[PBE+D3(BJ)] monoclinic Bi3SbTe6 (Pm, no. 6), ultrathin sheet, 2 layers thick: ⟨dNN⟩ = 3.060 Å, separation of the outermost nuclei along the surface normal = 17.68 Å, average interlayer distance d = 10.15 Å
[DFT-PBEsol] body-centered cubic columbium, (0 0 1) face, d_slab = 9.8 Å: ⟨dNN⟩ = 2.759 Å, film thickness (nucleus to nucleus) = 7.848 Å, shortest interatomic distance = 2.733 Å
[DFT-PBEsol] K2NiF4-type rubidium tetrachlorocadmate, (1 0 0) face, d_slab = 7.8 Å: ⟨dNN⟩ = 2.745 Å, film thickness (nucleus to nucleus) = 5.593 Å, shortest interatomic distance = 2.517 Å
[DFT-PBEsol] 2H-gallium(III) antimonide, (10-10) face, d_slab = 11.2 Å: ⟨dNN⟩ = 2.618 Å, film thickness (nucleus to nucleus) = 9.295 Å, shortest interatomic distance = 2.571 Å
[DFT-PBE] tetragonal Co2NiAl (I4/mmm, no. 139), (1 0 0) face, d_slab = 3.6 Å: ⟨dNN⟩ = 2.385 Å, film thickness (nucleus to nucleus) = 2.103 Å, shortest interatomic distance = 2.331 Å
[DFT-PBEsol] tetragonal WNbSi4 (I4_1/amd, no. 141), (0 0 1) face, d_slab = 12.0 Å: ⟨dNN⟩ = 2.556 Å, film thickness (nucleus to nucleus) = 10.34 Å, shortest interatomic distance = 2.521 Å
[DFT-PBEsol] trigonal lanthanum yttriate (P-3m1, no. 164), (11-20) face, d_slab = 3.8 Å: ⟨dNN⟩ = 2.162 Å, film thickness (nucleus to nucleus) = 2.091 Å, shortest interatomic distance = 2.092 Å
[DFT-PBEsol] WGeSi (I4mm), (100) surface, 8.1 Å film: ⟨dNN⟩ = 2.580 Å, film thickness (nucleus to nucleus) = 6.686 Å, shortest interatomic distance = 2.507 Å
[DFT-PBE] PdNiGe2 (Pmn21), (100) surface, 3.6 Å film: ⟨dNN⟩ = 2.477 Å, film thickness (nucleus to nucleus) = 2.707 Å, shortest interatomic distance = 2.477 Å
[DFT-PBEsol] Rh2Al9 (P21/c), (001) surface, 8.6 Å film: ⟨dNN⟩ = 2.472 Å, film thickness (nucleus to nucleus) = 8.100 Å, shortest interatomic distance = 2.412 Å
[DFT (LDA)] caesium chloride, slab model of the (110) surface, approximately 8 Å thick, with Tl on the outermost Cs sites: ⟨dNN⟩ = 3.260 Å, separation of the outermost nuclei along the surface normal = 5.327 Å, nearest-neighbour distance from a substitution site to the rest of the slab = 3.200 Å
[PBE+D3(BJ)] monoclinic ZrSnSe4 (C2/m, no. 12), ultrathin sheet, 4 layers thick: ⟨dNN⟩ = 2.701 Å, separation of the outermost nuclei along the surface normal = 21.25 Å, average interlayer distance d = 6.014 Å
[DFT-PBEsol] orthorhombic titanium(II) selenide (Pnma, no. 62), (1 0 0) face, d_slab = 6.4 Å (remark: doubtful: the cells may differ in a second way, such as a distortion that only some of them made, so their differences needn't come from the stated change): ⟨dNN⟩ = 2.483 Å, film thickness (nucleus to nucleus) = 6.649 Å, shortest interatomic distance = 2.444 Å
[DFT-PBEsol] orthorhombic PdNiGeSi (Pmn2_1, no. 31), (1 0 0) face, d_slab = 6.9 Å: ⟨dNN⟩ = 2.320 Å, film thickness (nucleus to nucleus) = 5.190 Å, shortest interatomic distance = 2.261 Å
[DFT-PBE] tetragonal GaAl2As3 (I-4m2, no. 119), (1 0 0) face, d_slab = 6.1 Å: ⟨dNN⟩ = 2.475 Å, film thickness (nucleus to nucleus) = 4.561 Å, shortest interatomic distance = 2.454 Å
[DFT-PBE] 4H-ZnS (P63mc), (11-20) surface, 7.7 Å film: ⟨dNN⟩ = 2.292 Å, film thickness (nucleus to nucleus) = 6.104 Å, shortest interatomic distance = 2.267 Å